Computed values

When V_{S}[0] (site 2 of 3) in Mo2S3Se in P3m1, #156 (relative to the pure elements, supercell of 24 atoms) is calculated with MACE-MPA-0+D3(BJ) (machine-learned potential), the defect formation energy is 3.1 eV. When O_{i}[0] in WO3 in P-421m, #113 (32-atom cell, O-rich growth conditions) is calculated with LDA, the defect formation energy is 3.3 eV. When Al_{Ga}[0] in Cu2AlGaS4 in I-4, #82 (relative to the pure elements, supercell of 32 atoms) is calculated with MACE-MPA-0 (machine-learned potential), the defect formation energy is -0.9 eV. When V_{Ge}[0] in SnGeSe2 in Pmc21, #26 (relative to the pure elements, supercell of 32 atoms) is calculated with optB88-vdW, the defect formation energy is 1.8 eV. We ran MACE-MPA-0 (machine-learned potential) on V_{Se}[0] (site 6 of 6) in CdHgSe2 in P1, #1 (relative to the pure elements, supercell of 24 atoms) and found that its defect formation energy is 1.8 eV. When Te_{i}[0] in WSeTe in P63mc, #186 (relative to the pure elements, supercell of 24 atoms) is calculated with r2SCAN+D3(BJ) (remark: doubtful: the cell, or its vacuum, may be too small for this result), the defect formation energy is 4.4 eV. When Ti_{Hf}[0] in HfTiC2 in R-3m, #166 (relative to the pure elements, supercell of 28 atoms) is calculated with PBE, the defect formation energy is 0.3 eV. When O_{i}[0] in La3YO6 in P3m1, #156 (relative to the pure elements, supercell of 30 atoms) is calculated with PBE, the defect formation energy is 0.4 eV. We ran PET-OMat-S (machine-learned potential) on Sc_{In}[0] in Sc2Ni2In in P4/mbm, #127 (relative to the pure elements, supercell of 30 atoms) and found that its defect formation energy is 0.4 eV. When v_{O}[0] (6-fold site) in Sr2ScVO6 in I4/m, #87 (relative to the pure elements, supercell of 30 atoms) is calculated with PBEsol, the defect formation energy is 4.0 eV. We ran PBE on a neutral Si vacancy in FeB-type HfSi in Pnma (32-atom cell, Hf-rich) and found that its defect formation energy is 0.9 eV. We ran PET-OMat-S+D3(BJ) (machine-learned potential) on a neutral Ge-on-As antisite in chalcopyrite CdGeAs2 in I-42d (32-atom cell, from the pure elements) and found that its defect formation energy is 0.6 eV. When Se_{Sb}[0] in Sb3AsSe3 in R3m, #160 (relative to the pure elements, supercell of 28 atoms) is calculated with SevenNet-l3i5 (machine-learned potential), the defect formation energy is 0.1 eV. When V_{Mg}[0] in MgTa2O6 in Pmn21, #31 (relative to the pure elements, supercell of 36 atoms) is calculated with SevenNet-0 (machine-learned potential), the defect formation energy is 6.8 eV. We ran LAK on V_{Mo}[0] in rutile MoO2 (24-atom cell, O-rich growth conditions) (remark: doubtful: it includes the strain energy of another functional's geometry) and found that its defect formation energy is -3.2 eV. We ran PET-OMat-S (machine-learned potential) on V_{Te}[0] (site 2 of 3) in a sheet of Bi4SeTe5 (relative to the pure elements, supercell of 20 atoms) and found that its defect formation energy is 1.4 eV. We ran PBEsol on Ga_{Cu}[0] in chalcopyrite CuGaSe2 (relative to the pure elements, supercell of 32 atoms) and found that its defect formation energy is 1.5 eV. When V_{C}[0] (next to 6 Ta) in Ta2NbC3 in P-3m1, #164 (relative to the pure elements, supercell of 24 atoms) is calculated with PBEsol, the defect formation energy is 0.7 eV. When S_{Se}[0] in Zn2SSe in P-4m2, #115 (relative to the pure elements, supercell of 32 atoms) is calculated with r2SCAN, the defect formation energy is -0.3 eV. When V_{Ag}[0] in B11 ZrAg in P4/nmm, #129 (32-atom cell, Zr-rich growth conditions) is calculated with PBEsol, the defect formation energy is 1.1 eV. When H_{i}[0] in 3C-SiC in F-43m, #216 (32-atom cell, C-rich growth conditions) is calculated with MACE-MPA-0 (machine-learned potential), the defect formation energy is 1.8 eV. We ran PET-MAD-S 1.6 (machine-learned potential) on V_{Se}[0] (site 3 of 4) in TaW3Se4Te4 in P3m1, #156 (relative to the pure elements, supercell of 36 atoms) (remark: doubtful: it includes the strain energy of another functional's geometry) and found that its defect formation energy is 2.8 eV. When V_{Ge}[0] in Si3CGe2 in I-4m2, #119 (relative to the pure elements, supercell of 30 atoms) is calculated with LDA, the defect formation energy is 0.2 eV. We ran MACE-MPA-0 (machine-learned potential) on Li_{i}[0] in molybdenite (MoS2) in P63/mmc, #194 (24-atom cell, S-rich growth conditions) (remark: doubtful: it includes the strain energy of another functional's geometry) and found that its defect formation energy is -1.2 eV.